CH3CH(CH3)OH on Ir(111) with 1.9 preadsorbed MeCp ligands per nm², 1.61 nm² cell / r²SCAN+rVV10//rev-vdW-DF2 (remark: the same calculation in rev-vdW-DF2 missed its lab check on clean surfaces) / ΔE_ads (negative for stable adsorption): -0.75 eV
unsupported 6-cation-layer HfO2 (-111) slab cleaved from the monoclinic P21/c phase, with 2 H2O taken up on each face, doped with 2 Gd for Hf and 1 O vacancy per 44 Å² cell, dopants in the middle layers / r²SCAN on r²SCAN+rVV10 geometries (remark: not checked against measurements) / energy of solution of bixbyite Gd2O3 with formation of monoclinic HfO2: 0.830 eV per Gd
4H-silicon carbide, C antisite on the Si site neighboring substitutional F on the C site, 4H polytype, charge +2, Cs symmetry / PBEsol at r²SCAN's lattice / average distance between the defect C atom and 3 neighboring C atoms: 1.545 Å / mean separation of the defect's fluorine atom from 2 neighbouring silicon atoms: 1.954 Å
aqueous-phase hydrolysis of the Ge-Si linkage by water in the Ge(SiH3)(OH)2-SiH3 cluster representing SiGe, 1 further explicit water, in pure water, direct path with no adduct / r²SCAN-D4/SMD//B3LYP-D4 (remark: this method missed its lab check) / ΔG(separated reactants → reactant complex) at 25 °C: 9.6 kJ mol⁻¹ / ΔG(separated reactants → TS, 25 °C) for concerted Ge–O formation, Ge–Si cleavage and H transfer: 158.7 kJ mol⁻¹ / G(product complex) − G(separated reactants) at 25 °C: -9.7 kJ mol⁻¹